Within HSE06, Sr₂GeO₄ (Ama2, #40) is found to have an atomic volume of 15.6 Å³/atom.

Within r2SCAN, RbCa₂O₆At (R3̄, #148) is found to have a D_calc of 4.661 g/cm³, an avg. NN distance r_NN of 2.138 Å, a cell length a of 6.207 Å, a c-axis length of 15.11 Å and a mean bond length between the Ca site and its 6 nearest neighbours of 2.400 Å.

Within EAM (force field), Co3Ag2Cu (C2/m) is found to have an atomic volume of 13.5 Å³/atom.

Within HSE06, Sc2TiZnN (P4/mmm) is found to have a calculated electronic band gap of 0.00 eV.